First-principles data

With r²SCAN+rVV10, we obtain for tetragonal tungsten(VI) oxytetrachloride in I4, No. 79 a pressure coefficient of the band gap dE_g/dP of -14.3 meV/GPa, a theoretical volume deformation potential of the band gap a_V of 0.20 eV, a theoretical derivative of the smallest direct gap with respect to ln V of 1.41 eV and an inverse volume compressibility of 13.7 GPa.
With r2SCAN, we obtain for Sr7GeN6 in Pbcn a pressure coefficient of the band gap dE_g/dP of 63.7 meV/GPa, a theoretical volume deformation potential of the band gap a_V of -4.27 eV, a theoretical derivative of the smallest direct gap with respect to ln V of -4.38 eV and an inverse volume compressibility of 67.1 GPa.
Calculations on monoclinic K₃LiSiO₄ in P2₁/c, No. 14 with r2SCAN yield a pressure coefficient of the band gap dE_g/dP of 165 meV/GPa, a theoretical volume deformation potential of the band gap a_V of -6.57 eV, a theoretical derivative of the smallest direct gap with respect to ln V of -6.57 eV and an inverse volume compressibility of 39.9 GPa.
With r²SCAN+rVV10, we obtain for tetragonal Tl₃PbCl₅ in P4₁, No. 76 a pressure coefficient of the band gap dE_g/dP of -108 meV/GPa, a theoretical volume deformation potential of the band gap a_V of 2.80 eV, a theoretical derivative of the smallest direct gap with respect to ln V of 2.80 eV and an inverse volume compressibility of 26.0 GPa.
With r2SCAN, we obtain for Zr2Ir2BiSb in Pm a pressure coefficient of the band gap dE_g/dP of 54.8 meV/GPa, a theoretical volume deformation potential of the band gap a_V of -8.42 eV, a theoretical derivative of the smallest direct gap with respect to ln V of -8.42 eV and an inverse volume compressibility of 154 GPa.
With r²SCAN+U, we obtain for monoclinic sodium vanadium oxyphosphate a pressure coefficient of the band gap dE_g/dP of -17.7 meV/GPa, a theoretical volume deformation potential of the band gap a_V of 1.68 eV, a theoretical derivative of the smallest direct gap with respect to ln V of 1.56 eV, a slope of ln(magnetic moment) vs. ln(volume) of 0.32 and an inverse volume compressibility of 94.9 GPa.
With r2SCAN, we obtain for tetragonal AgMg₂InS₄ in I4̄2m, No. 121 a pressure coefficient of the band gap dE_g/dP of 48.1 meV/GPa, a theoretical volume deformation potential of the band gap a_V of -2.85 eV, a theoretical derivative of the smallest direct gap with respect to ln V of -2.85 eV and an inverse volume compressibility of 59.2 GPa.
With r2SCAN, we obtain for Ba2MgF6 in I4/mmm a pressure coefficient of the band gap dE_g/dP of 1.2 meV/GPa, a theoretical volume deformation potential of the band gap a_V of -0.08 eV, a theoretical derivative of the smallest direct gap with respect to ln V of -0.05 eV and an inverse volume compressibility of 67.0 GPa.
Calculations on CaCo(AsO4)F in C2/c with r²SCAN+U yield a pressure coefficient of the band gap dE_g/dP of 11.8 meV/GPa, a theoretical volume deformation potential of the band gap a_V of -1.06 eV, a theoretical derivative of the smallest direct gap with respect to ln V of -1.12 eV, a slope of ln(magnetic moment) vs. ln(volume) of 0.02 and an inverse volume compressibility of 89.9 GPa.
With r2SCAN, we obtain for rhombohedral BiGaO₃ in R3c, No. 161 a pressure coefficient of the band gap dE_g/dP of -12.8 meV/GPa, a theoretical volume deformation potential of the band gap a_V of 1.44 eV, a theoretical derivative of the smallest direct gap with respect to ln V of 1.21 eV and an inverse volume compressibility of 113 GPa.
Calculations on tetragonal CaB₂C₂ in I4/mcm, No. 140 with r2SCAN yield a pressure coefficient of the band gap dE_g/dP of -13.0 meV/GPa, a theoretical volume deformation potential of the band gap a_V of 1.45 eV, a theoretical derivative of the smallest direct gap with respect to ln V of -0.37 eV and an inverse volume compressibility of 112 GPa.
Calculations on monoclinic Ca₂ZrTiO₆ in P2₁/c, No. 14 with r2SCAN yield a pressure coefficient of the band gap dE_g/dP of 13.3 meV/GPa, a theoretical volume deformation potential of the band gap a_V of -2.34 eV, a theoretical derivative of the smallest direct gap with respect to ln V of -2.34 eV and an inverse volume compressibility of 176 GPa.